Computed values

We ran hybrid DFT (HSE06) on F$_\text{i}$ in CaF$_{2}$ [#225] (total magnetic moment 1 μB for q = 0 and 0 μB for q = -1) (remark: from an extrapolated curve; such values missed their lab check) and found that its relaxation energy (charge 0, from the geometry of charge -1) is 2.04 eV and its Huang Rhys factor (charge 0, from the geometry of charge -1) is 45.

We ran rev-vdW-DF2 on outward hopping of atomic O at the Rh(111) facet (weakest-bound of 3 O adatoms per supercell (5.3 atoms/nm²), from its preferred site 2.15 to 4.3 Å below the surface to its preferred subsurface site in the top 2.15 Å, others still adsorbed) (remark: not checked against measurements; not the effective barrier, as the route passes a lower minimum that would trap the atom) and found that its energy of the saddle point relative to the starting site (without zero-point energy) is 1.61 eV.

We ran r2SCAN with HSE06 band edges on Co$_\text{Hf}$ in HfZrO$_{4}$ [#65] (using elemental reference phases for the atomic chemical potentials) (remark: not checked against measurements) and found that its formation energy with Fermi level in mid gap is 8.03 eV and its most stable charge with Fermi level in mid gap is -2 e.

When Pt diffusion via vacancies in TaN [#187] (replacing nitrogen, with a nitrogen-site vacancy as its partner) is calculated with DFT (r2SCAN), the Bader charge of Pt (in the lowest state) is -1.26 e, the magnetic moment of Pt (in the lowest state) is 0 μB, the relaxation volume (in the lowest state) is 16.6 Å³, the shortest Pt-Ta distance (in the lowest state) is 2.39 Å and the shortest Pt-N distance (in the lowest state) is 2.69 Å.

When an O atom (neighbours Ga at 1.87 Å (which has 5 O), Ga at 1.88 Å (5 O), In at 2.07 Å (6 O); 3.24 Å from the defect) at an O vacancy holding one H (charge +1; as H on metal; the missing O was bonded to 2 In and 1 Ga; nearest metals Ga at 1.9 Å, In at 2.7 Å, Ga at 3.0 Å, Ga at 3.2 Å and In at 3.2 Å) in amorphous In-Ga mixed oxide with a molar In-to-Ga ratio of 1:2 is calculated with LAK on r2SCAN geometries (remark: such values missed their lab check; a learned potential made the glass), the quadrupole coupling C_Q of ¹⁷O is 4.05 MHz and the field-gradient asymmetry η is 0.40.

When the band of the antisymmetric C-H stretch of CH3 bonded to N (the higher in wavenumber of 2 such; 2 modes per cell) at the reacting site before the step O-Hf(C5H5)(NMe2)(OH)* + H2O → O-Hf(C5H5)(OH)2* + HNMe2 (earlier: HfCp(NMe2)3 binds at O-H and loses NMe2 as HNMe2, then H2O replaces the grafted group's NMe2 with OH, releasing HNMe2) on (101)-oriented alpha-cristobalite SiO$_{2}$ with 4.9 Q3 Si-OH surface sites per nm² (cell area 1.6 nm²) is calculated with r2SCAN+rVV10 (remark: such values missed their lab check in r2SCAN+rVV10), the harmonic wavenumber (intensity-weighted mean) is 3088 cm-1, the anharmonic wavenumber (Morse estimate) is 2956 cm-1 and the harmonic wavenumber with D in place of H is 2285 cm-1.

When perovskite CaTiO3 with 1 Sr for Ca and 1 Zr for Ti in 8 formula units (one quasi-random cell, stress-free, space group P1, pseudocubic axes a ≤ b ≤ c, single domain at 0 K and fixed strain) is calculated with DFT (LDA) (remark: the same calculation in r2SCAN+rVV10 missed its lab check; the perovskite cell's tilts and polarity may come from its cation order; the cell is polar, so this may be a frozen ferroelectric's response; r2SCAN+rVV10 overestimates undoped CaTiO3's permittivity), the permittivity between fields of ±1 MV/cm (along a) is 143, the polarization induced by 1 MV/cm (along a, in the stiffer sense) is 12.55 μC/cm², the energy density stored at 1 MV/cm (along a, in the stiffer sense) is 5.25 J/cm³, the polarization induced by 1 MV/cm (along a, in the softer sense) is 12.68 μC/cm² and the energy density stored at 1 MV/cm (along a, in the softer sense) is 4.66 J/cm³.

When an O atom (bonded to 1 Si at 1.66 Å and 1 P at 1.66 Å with an angle of 151°; bonded to the added P; 0.1 Å into the Si0.5Ge0.5 from the Si0.5Ge0.5/SiO2 interface at the channel's upper face) at a Si dangling bond (backed by one Ge, one O and one Si) with P in place of the Si (charge 0; 0.5 Å into the Si0.5Ge0.5 from the Si0.5Ge0.5/SiO2 interface at the channel's upper face) in a stack of HfO$_{2}$/SiO$_{2}$ on Si$_{0.5}$Ge$_{0.5}$(001) pseudomorphically strained to Si is calculated with hybrid DFT (HSE06) (remark: one small model of the interface; the alloy is an ordered stand-in), the intrinsic-atomic-orbital (IAO) charge of O (ground state) is -0.85 e.

When a Ga dangling bond (backed by two As and one O) with Si in place of the Ga near the interface of Al2O3 on cation-terminated In0.5Ga0.5As(001) (0.3 Å into the In0.5Ga0.5As from interface 2, the lower cation-terminated (001) face of In0.5Ga0.5As against Al2O3) is calculated with HISS (remark: one site in one model; the same calculation in HSE06 missed its lab check), the transition level above valence band of In0.5Ga0.5As (+2/+1) is 0.32 eV.

When the Ga$_\text{Mg}$–B$_\text{Mg}$ center in MgO (charge 0, atom: Ga with 4 O at 1.87 to 2.42 Å and 1 B at 1.91 Å, part of the defect) is calculated with DFT (r2SCAN), the Bader charge of Ga (ground state) is 1.21 e.

We ran r2SCAN+rVV10 on a C atom (bonded to O and Co, and to N of the surface; one of 2 alike) of intact adsorbed dicobalt hexacarbonyl tert-butylacetylene on β-Si$_{3}$N$_{4}$ (0001) surface without adsorbates (surface concentration Γ = 0.67 nm⁻²) (remark: the surface is metastable, as it has a lower form; partly dissociated, with a bond stretched by over 18%; at best metastable, as a reacted form is lower; a bond of the surface opens) and found that its bond length C-O is 1.33 Å, its bond length C-Co is 2.02 Å, its bond length C-N (to the surface) is 1.29 Å and its height above the adsorbate-free surface's top heavy atom is 0.6 Å.

We ran r2SCAN with semicore states on a Zn atom (bonded to 4 O at 1.91 to 2.03 Å) in amorphous Ga-Zn mixed oxide with a molar Ga-to-Zn ratio of 5:1 (melt-quench model no. 5, without defects) (remark: such values missed their lab check; a learned potential made the glass) and found that its quadrupole coupling C_Q of ⁶⁷Zn is -19.9 MHz.